First-principles data

InGaZnO$_{4}$ (amorphous, low density, 5.24 g/cm³), Zn atom (bonded to 4 O; 3.60 Å from the defect) at interstitial H (charge +1; as a hydroxyl; nearest metals Ga at 2.4 Å, Zn at 2.4 Å, In at 3.1 Å, Ga at 3.3 Å and Ga at 3.3 Å) by DFT-r2SCAN (remark: not checked against measurements; a learned potential made the glass; without the cell's charged background, about 0.2 eV higher per unit of positive charge; with the core hole its sign may differ) => initial-state ΔBE(Zn 1s) vs. the Zn mean in the defect-free film -0.14 eV, initial-state zinc 1s core-electron binding energy minus that of the same atom without the defect -0.01 eV